First-principles data

* Al2Ca2Se5 (P-3m1, #164), indium-on-aluminum substitution, 1 in every 8 substituted: DD-r²SCANH computed widest band gap in the vicinity of the Fermi level 2.117 eV, computed gap between the highest occupied and lowest unoccupied levels 2.117 eV
* IrPbNaH6 (F-43m, #216), indium-on-lead substitution, 1 in every 4 substituted: HSE06 computed widest band gap in the vicinity of the Fermi level 1.720 eV, computed gap between the highest occupied and lowest unoccupied levels 0.000 eV
* Ga7P5As2 (Imm2), Zn substituting for Ga (site 4 of 4), 1 in 14: HSE06 computed widest band gap in the vicinity of the Fermi level 1.485 eV, computed gap between the highest occupied and lowest unoccupied levels 0.000 eV
* Mg2Zn3S5 (I-4m2), neutral O interstitial, 50-atom cell: PBE0-1/3 computed widest band gap in the vicinity of the Fermi level 4.969 eV, computed gap between the highest occupied and lowest unoccupied levels 4.969 eV
* TiYSi2O7 (C2, #5), neutral silicon vacancy defect, cell size N_atoms = 33: r²SCAN0 (remark: doubtful) computed widest band gap in the vicinity of the Fermi level 3.675 eV
* ZnTiO3 (zinc metatitanate) (P-1, #2), neutral oxygen vacancy defect (2-fold site), cell size N_atoms = 30: r²SCANh computed widest band gap in the vicinity of the Fermi level 3.160 eV, computed gap between the highest occupied and lowest unoccupied levels 3.160 eV [observed: undoped ZnTiO3 (R-3): band gap 3.1 eV]
* YLi2RbCl6 (R-3, #148): DD-r²SCANH computed widest band gap in the vicinity of the Fermi level 9.158 eV, computed gap between the highest occupied and lowest unoccupied levels 9.158 eV
* AgAsO3 (R-3, #148): r²SCAN0 computed widest band gap in the vicinity of the Fermi level 3.193 eV, computed gap between the highest occupied and lowest unoccupied levels 3.193 eV
* ordered Mg0.5Hg0.5Se (P21/m, #11): PBEsol computed widest band gap in the vicinity of the Fermi level 0.522 eV, computed gap between the highest occupied and lowest unoccupied levels 0.522 eV
* MgLi2Si (F-43m, #216): HSE06 computed widest band gap in the vicinity of the Fermi level 0.477 eV, computed gap between the highest occupied and lowest unoccupied levels 0.477 eV
* Mg3SnSe4 (I-42m), Pb substituting for Sn, 1 in 5: PBEsol+D3 computed widest band gap in the vicinity of the Fermi level 1.325 eV, computed gap between the highest occupied and lowest unoccupied levels 1.325 eV
* Cd3Mg3S5Te (Cm, #8), arsenic-on-sulfur substitution (site 3 of 5), 1 in every 15 substituted: r²SCAN computed widest band gap in the vicinity of the Fermi level 1.549 eV, computed gap between the highest occupied and lowest unoccupied levels 0.000 eV
* GaSc2YN4 (R3m, #160), neutral yttrium-on-scandium antisite defect (site 3 of 4), cell size N_atoms = 48: HSE06 computed widest band gap in the vicinity of the Fermi level 1.287 eV, computed gap between the highest occupied and lowest unoccupied levels 1.287 eV
* Zr2Hf3S6Se4 (P3m1, #156): r²SCAN+rVV10 computed widest band gap in the vicinity of the Fermi level 0.489 eV, computed gap between the highest occupied and lowest unoccupied levels 0.489 eV
* BaSb (P-62m, #189), neutral antimony vacancy defect (site 1 of 2), cell size N_atoms = 36: r²SCAN+D3(BJ)-ATM computed widest band gap in the vicinity of the Fermi level 0.471 eV, computed gap between the highest occupied and lowest unoccupied levels 0.000 eV
* ScLuS2Br2, tellurium-on-bromine substitution (next to 2 Lu) in a sheet, 1 in every 12 substituted: HSE06 computed widest band gap in the vicinity of the Fermi level 1.492 eV, computed gap between the highest occupied and lowest unoccupied levels 1.492 eV, cell spin magnetic moment 1 Bohr magnetons, largest local spin magnetic moment μ_spin 0.630 Bohr magnetons
* Zn5CdO6 (Cm, #8), neutral oxygen vacancy defect (site 6 of 6), cell size N_atoms = 24: TASK computed widest band gap in the vicinity of the Fermi level 1.696 eV, computed gap between the highest occupied and lowest unoccupied levels 1.696 eV
* Na2GeS3 (P21/c, #14), oxygen-on-sulfur substitution (5-fold site), 1 in every 12 substituted: HISS computed widest band gap in the vicinity of the Fermi level 4.309 eV, computed gap between the highest occupied and lowest unoccupied levels 4.309 eV
* Ga5In2P6As (P1, #1), neutral phosphorus vacancy defect (site 1 of 6), cell size N_atoms = 42: HSE06 computed widest band gap in the vicinity of the Fermi level 0.626 eV, computed gap between the highest occupied and lowest unoccupied levels 0.000 eV
* 4H-SiC (P63mc), Li substituting for Si (site 1 of 2), 1 in 16: HSE06 (remark: doubtful: a hybrid seldom loses a moment, so this one has probably kept a false state from its start) computed widest band gap in the vicinity of the Fermi level 1.715 eV, computed gap between the highest occupied and lowest unoccupied levels 0.000 eV, cell spin magnetic moment 0.000 Bohr magnetons, largest local spin magnetic moment μ_spin 0.001 Bohr magnetons [observed: undoped SiC (4H, P63mc): band gap 3.26 eV (below 5 K)]
* AlGa3PSb3 (Pmm2, #25), tin-on-aluminum substitution, 1 in every 4 substituted: HSE06 computed widest band gap in the vicinity of the Fermi level 0.579 eV, computed gap between the highest occupied and lowest unoccupied levels 0.000 eV
* HgCd2Te3 (C2, #5), neutral cadmium self-interstitial, cell size N_atoms = 24: HSE06 computed widest band gap in the vicinity of the Fermi level 0.232 eV, computed gap between the highest occupied and lowest unoccupied levels 0.232 eV
* MgBa2As2 (Ibam, #72): r²SCAN computed widest band gap in the vicinity of the Fermi level 0.983 eV, computed gap between the highest occupied and lowest unoccupied levels 0.983 eV
* Al5GaP3As3 (Pmm2, #25), neutral phosphorus vacancy defect (site 2 of 3), cell size N_atoms = 24: HSE06 computed widest band gap in the vicinity of the Fermi level 1.032 eV, computed gap between the highest occupied and lowest unoccupied levels 0.000 eV